PBEsol on HSE06 geometries predicts that a pair made of a silicon atom occupying an aluminum lattice site and the nitrogen self-interstitial in wurtzite aluminium nitride (charge -1, spin 1/2, about C1 symmetry, nucleus: Al with 4 N at 1.86 to 1.90 Å, 4.98 Å from the atom with the most spin) (remark: this charge is never the stable one; the isotropic part lacks core polarization) has an isotropic ²⁷Al hyperfine coupling a of 31.3 MHz and an axial ²⁷Al hyperfine coupling b (A∥ = a + 2b) of 0.88 MHz. r2SCAN on HSE06 geometries gives Ca on Al's site next to Si on Al's site in α-Al2O3 [R-3c] (charge +1, spin 1/2, about C1 symmetry, nucleus: Al with 6 O at 1.80 to 2.01 Å, 2.0 Å from the atom with the most spin) (remark: the isotropic part lacks core polarization) an isotropic ²⁷Al hyperfine coupling a of -12.8 MHz and an axial ²⁷Al hyperfine coupling b (A∥ = a + 2b) of 0.59 MHz.